Calculated properties

Calculations on Mg4AlNbO8 in I-4 with r2SCAN (remark: doubtful: it includes the strain energy of another functional's geometry) yield a formation enthalpy of -2.97 eV/atom.
Calculations on indium aluminum gallium oxide (In₂AlGaO₆) in R3 (+2.4% (0001) biaxial strain) with HSE06@PBE yield a calculated direct gap Eg,dir of 3.242 eV.
Calculations on gallium aluminum phosphide (GaAl₅P₆) in Cm (+2% (100) biaxial strain) with PBE0@PBE yield a calculated E_gap of 2.66 eV.
With LDA, we obtain for an ultrathin sheet of SnCdSSe (in-plane strain: +0.8%, biaxial) a lowest optical-branch frequency at the BZ center (negative for an imaginary mode) of 60.93 cm^-1.